DFT results

a free-standing (001) film of 8 cation layers cut from polar orthorhombic (Pca21) Hf0.5Zr0.5O2, polar axis c, Hf and Zr in alternate planes, with 2 H2O taken up on each face per 26 Å² cell, faces named by its polarization as cut | LDA on r²SCAN+rVV10 geometries (remark: the same calculation in r2SCAN+rVV10 missed its lab check; the film left that phase as it relaxed, and what it became depends on the search; rough, as the bare film leaves this phase) | E_ads per H2O on the clean slab (negative if exothermic) -2.179 eV
GaAs (F-43m), in uniaxial strain normal to (110), lateral lattice held | GGA-PBEsol | true tensile stress at 18% strain 13.4 GPa | true tensile stress at 21% strain 14.0 GPa | true tensile stress at 24% strain 14.3 GPa | true tensile stress at 27% strain 14.3 GPa | true tensile stress at 30% strain 14.0 GPa
wurtzite AlN alloyed with Mg and Ta at 25% and 12.5% of the cation sites, respectively, (0001) layer biaxially strained by -2%, one Al30Mg12Ta6N48 quasirandom cell, no configurational averaging | r²SCAN+rVV10 (remark: this method missed its lab check) | high-frequency relative permittivity ε_∞ perpendicular to c 4.74 | high-frequency relative permittivity ε_∞ along c 5.09
zinc-blende GaP (F-43m), Cu on Ga's site, charge -2, no free-carrier scattering | HSE06 (partly with r²SCAN force constants) + T-matrix and Boltzmann transport (remark: the same calculation in r2SCAN missed its lab check on dopants that give free carriers; the defect's scattering is probably a little low; the change in the bonds probably reaches beyond the atoms calculated) | defect density threshold for 10% suppression of κ_ph at T = 300 K 2.5e+19 cm^-3 | defect density threshold for 50% suppression of κ_ph at T = 300 K 3.5e+20 cm^-3
gaseous MnI⁻, anion of: manganese monoiodide | ωB97M-V//ωB97X-D3(BJ) | multiplicity of the most stable spin state 6
dissociative ionization of gaseous Al(NH2) to Al + NH2⁺ + 2 e⁻ by electron impact | CCSD(T)//ωB97X-D3(BJ) (remark: not checked against measurements) | reaction threshold energy from thermochemistry at 0 K 15.49 eV
ligand substitution [Fe(H2O)6]²⁺ + C2H3O2⁻ ⇄ [Fe(C2H3O2)(H2O)5]⁺ + H2O in aqueous medium, ligand, in any protonation state: acetate | ωB97M-V/C-PCM//B3LYP-D4 with no outer waters (remark: the same calculation in ωB97M-V/SMD missed its lab check) | log K for binding at 25 °C 11.8
amorphous Ga-Zn oxide (Ga:Zn = 1:5), Zn atom (neighbours O at 1.91, 1.95 and 2.01 Å; H at 1.66 Å; nearest metal Ga at 2.76 Å; 1.5 Å from the defect) at an O vacancy holding one H (charge +1; as H on metal; the missing O was bonded to 1 Ga and 3 Zn; nearest metals Zn at 1.5 Å, Zn at 2.1 Å, Zn at 2.1 Å, Ga at 2.4 Å and Zn at 3.4 Å) | LAK on r²SCAN geometries (remark: such values missed their lab check; a learned potential made the glass) | ⁶⁷Zn quadrupole coupling C_Q (eQV_zz/h) 16.3 MHz | η (EFG) 0.75